compound  system  method  remark  quadrupole coupling C_Q of ¹⁷O [MHz]  field-gradient asymmetry η
amorphous InGaZnO4  O atom (bonded to 2 Ga and 1 Zn at 1.85 to 2.11 Å), quenched structure 3, no defects  r²SCAN  such values missed their lab check; a learned potential made the glass  4.94  0.55